Calculated properties

1. α-cristobalite SiO<sub>2</sub>(101) with 4.9 single Si-OH groups per nm², reaction O-MoOCl3* + H2O → O-MoOCl2(OH)* + HCl (co-reactant's ligand exchange; following O-H* + MoOCl4 → O-MoOCl3* + HCl; the grafted Mo is bonded to one O of the surface), lateral cell area of 1.63 nm²: ωB97M-V//r²SCAN+rVV10 (remark: r2SCAN+rVV10 missed its lab check on barriers) activation barrier (from the adsorbed state) 0.81 eV, transition-state energy (relative to the separated reactants) -0.08 eV, reverse barrier (from the adsorbed products) 0.10 eV, overall barrier (largest rise from any state to a later one, desorption included) 1.17 eV
2. H-covered Si(110), reaction SiCl4(g) + H* → SiCl3* + HCl(g) (exchange with a surface group; the two bonds swap partners) at a surface Si atom, 1.25 nm² cell: ωB97M-V//r²SCAN+rVV10 with a CCSD(T) cluster correction (remark: not checked against measurements) activation barrier (from the adsorbed state) 3.08 eV, transition-state energy (relative to the separated reactants) 2.74 eV, reverse barrier (from the adsorbed products) 2.28 eV, overall barrier (largest rise from any state to a later one, desorption included) 3.08 eV
3. amorphous Al<sub>2</sub>O<sub>3</sub> surface with an OH density of 7.2 nm⁻², reaction Hf(MeCp)2Me(OMe) → Hf(MeCp)2(OMe)* + Me* (Hf(MeCp)2Me(OMe) = methoxo(methyl)bis(methylcyclopentadienyl)hafnium), slab cell with a surface area of 2.22 nm²: optB88-vdW//r²SCAN+rVV10 (remark: r2SCAN+rVV10 missed its lab check on barriers; includes a rearrangement of the surface; one patch of a glass that a learned potential made; the slab has a lower form) activation barrier (from the adsorbed state) 1.19 eV
4. F-terminated Si<sub>0.5</sub>Ge<sub>0.5</sub>(100)-(2×1) surface with one F per dimer atom, etch step (*Ge)2(*SiF)GeF + HF(g) → (*Ge)2GeF2 + *SiHF (HF breaking the Ge-Si dimer bond), A = 1.22 nm² per surface cell: rev-vdW-DF2//r²SCAN+rVV10 (remark: r2SCAN+rVV10 missed its lab check on barriers; one random arrangement of the alloy) activation barrier (from the adsorbed state) 1.40 eV, transition-state energy (relative to the separated reactants) 1.05 eV, reverse barrier 1.76 eV
5. amorphous TiO2 with 4.1 OH per nm², reaction O-H* + MoF6 → O-MoF5* + HF (with that O pulled off the surface in the product's settled form), 1.46 nm² cell: ωB97M-V//r²SCAN+rVV10 (remark: r2SCAN+rVV10 missed its lab check on barriers; a higher saddle may lie on the way; an unconfirmed saddle; one patch of a glass that a learned potential made) activation barrier (from the adsorbed state) 0.64 eV, transition-state energy (relative to the separated reactants) -0.33 eV
6. clean Si(001)-2×1, with its top layer of Sb, reaction Sn (adatom) + Sb (top layer) → Sn (top layer) + Sb (adatom) (an adatom's exchange into the top layer), 2.36 nm² cell: rev-vdW-DF2//r²SCAN+rVV10 (remark: not checked against measurements; a spin crossing wasn't calculated; the path was followed in a higher electronic state) activation barrier 0.98 eV, reverse barrier 0.18 eV
7. amorphous HfO<sub>2</sub> surface with an OH density of 6.7 nm⁻², reaction C6H5S* + H* → PhSH at a full inhibitor layer of benzenethiol (bound by PhSH + OH* → C6H5S* + H2O; 4.2 per nm²), slab cell with a surface area of 1.19 nm²: rev-vdW-DF2//r²SCAN+rVV10 (remark: r2SCAN+rVV10 missed its lab check on layers' densities and losses; one patch of a glass that a learned potential made) activation barrier 0.46 eV, reaction energy (to the adsorbed products) 0.14 eV, reaction energy (to the separated products) 1.24 eV, desorption energy of the gaseous product 1.10 eV
8. bare TiN(100), etch step CCl4(g) → CCl3 (on 2 Ti) + Cl (on 1 Ti), where the CCl3 is held only through its Cl, with no bond from its C to the surface (CCl4 breaking its C-Cl bond), 1.16 nm² cell: r²SCAN+rVV10 (remark: not checked against measurements; no saddle was found) activation barrier (from the start of the path) 0.00 eV
9. amorphous Si2N2O with 1.7 NH2, 3.4 OH and 3.4 NH per nm², reaction N-H* + Ru(EtCp)2 → N-Ru(EtCp)* + EtCpH (Ru(EtCp)2 = bis(ethylcyclopentadienyl)ruthenium), 1.18 nm² cell: r²SCAN+rVV10 (remark: this method missed its lab check on barriers; its edge-sharing tetrahedra may be unusually reactive; one patch of a glass that a learned potential made; the slab has a lower form) activation barrier (from the adsorbed state) 2.23 eV, transition-state energy (relative to the separated reactants) 1.27 eV
10. hydroxylated monoclinic ZrO<sub>2</sub>(-111) with 4.5 bridging OH/nm², reaction O-H* + (O)2Zr(NMe2)2* → (O)3Zr(NMe2)* + HNMe2 (later ligand exchange; following O-H* + Zr(NMe2)4 → O-Zr(NMe2)3* + HNMe2 and then O-H* + O-Zr(NMe2)3* → (O)2Zr(NMe2)2* + HNMe2; the grafted Zr is bonded to four O of the surface), lateral cell area of 1.33 nm²: r²SCAN+rVV10 (remark: this method missed its lab check on barriers; may be largely strain) activation barrier (from an intermediate) 0.72 eV, reverse barrier (from the adsorbed products) 0.58 eV, overall barrier (largest rise from any state to a later one, desorption included) 1.79 eV
11. non-crystalline Si<sub>3</sub>N<sub>4</sub> with 4.3 surface NH<sub>2</sub> and 4.3 surface NH per square nanometer, reaction Mo(NtBu)2(NMe2)2 → MoC12H30N4* (in which the surface's N-Si bond parts; Mo(NtBu)2(NMe2)2 = bis(tert-butylimido)bis(dimethylamido)molybdenum), slab cell with a surface area of 2.33 nm²: ωB97M-V//r²SCAN+rVV10 (remark: r2SCAN+rVV10 missed its lab check on barriers; its edge-sharing tetrahedra may be unusually reactive; one patch of a glass that a learned potential made; the slab has a lower form) activation barrier (from the adsorbed state) 1.32 eV, transition-state energy (relative to the separated reactants) 0.11 eV
12. Ge(111), with one Br on each top Ge atom, etch step (*Ge)2GeBr2 + HBr(g) → (*Ge)GeBr3 + *GeH (HBr breaking the Ge-Ge back bond; once the site has reacted with 1 Br2), 1.25 nm² cell: HSE06-D3(BJ)//r²SCAN+rVV10 (remark: r2SCAN+rVV10 missed its lab check on barriers; a barrierless path may exist; a higher saddle may lie on the way; an adsorbed atom starts beneath the surface; includes the strain of a crowded layer; other bonds change too; the saddle covers only a later part of the step) activation barrier (from the start of the path) 0.89 eV, transition-state energy (relative to the separated reactants) -0.82 eV